{"compound": "Al,H-codoped t-HfO2 (P42/nmc) with 6.25% Al on the cation sublattice and 3.12% H on the anion sublattice", "system": "unstressed, disorder represented by a single Hf30Al2O62H2 quasirandom cell", "method": "DFT-LDA", "remark": "the same calculation in r2SCAN+rVV10 missed its lab check", "energy relative to the polar Pca21 phase [meV per formula unit]": 37.4}
{"compound": "Al,V:HfO2, orthorhombic Pbcn, 3.12% Al + 3.12% V on cation sites", "system": "unstressed, disorder represented by a single Hf30AlVO64 quasirandom cell", "method": "HSE06 on r2SCAN+rVV10 geometries", "remark": "not checked against measurements", "energy relative to the polar Pca21 phase [meV per formula unit]": -29.0}
{"compound": "tetragonal (P42/nmc) Hf0.5Zr0.5O2 with Tm on 18.8% of the cation sites and compensating vacancies on 4.69% of the O sites", "system": "stress-free, one quasi-random Hf13Zr13Tm6O61 cell", "method": "DFT-LDA", "remark": "the same calculation in r2SCAN+rVV10 missed its lab check; the polar phase is strongly distorted; nearer to cubic than to tetragonal", "energy relative to the polar Pca21 phase [meV per formula unit]": -64.2}
{"compound": "P21/c monoclinic phase of HfO2 with Al dopants on 6.25% of cation sites and W co-dopants on 3.12%", "system": "unstressed, disorder represented by a single Hf29Al2WO64 quasirandom cell", "method": "GGA-PBEsol", "remark": "not checked against measurements", "energy relative to the polar Pca21 phase [meV per formula unit]": -56.1}
{"compound": "tetragonal (P42/nmc) Hf0.5Zr0.5O2 with Sc on 6.25% of the cation sites and W on 3.12% of the cation sites", "system": "stress-free, one quasi-random Zr15Hf14Sc2WO64 cell", "method": "DFT-LDA", "remark": "the same calculation in r2SCAN+rVV10 missed its lab check", "energy relative to the polar Pca21 phase [meV per formula unit]": 34.3}
{"compound": "Cr-doped monoclinic Hf0.5Zr0.5O2 (P21/c) with Cr on 12.5% of cation sites and charge-compensating vacancies on 3.12% of O sites", "system": "unstressed, disorder represented by a single Hf14Zr14Cr4O62 quasirandom cell", "method": "r2SCAN+rVV10", "remark": "not checked against measurements", "energy relative to the polar Pca21 phase [meV per formula unit]": -47.4}
{"compound": "Na-doped monoclinic HfO2 (P21/c) with Na on 6.25% of cation sites and charge-compensating vacancies on 4.69% of O sites", "system": "unstressed, disorder represented by a single Hf30Na2O61 quasirandom cell", "method": "HSE06 on r2SCAN+rVV10 geometries", "remark": "not checked against measurements", "energy relative to the polar Pca21 phase [meV per formula unit]": -57.5}
{"compound": "HfO2 in the monoclinic P21/c phase with cation-site fractions of 12.5% Al and 6.25% Si and a compensating O-site vacancy fraction of 3.12%", "system": "unstressed, disorder represented by a single Hf26Al4Si2O62 quasirandom cell", "method": "HSE06 on r2SCAN+rVV10 geometries", "remark": "not checked against measurements", "energy relative to the polar Pca21 phase [meV per formula unit]": -100.1}